DFT results

Crystal	Space group	Functional	Remark	Alloy formation enthalpy from the F-43m parent compounds InP and BP [meV per atom]
BInP2	P-4m2, no. 115	PBEsol	doubtful: the cell and its end members may not have kept one structure	372.2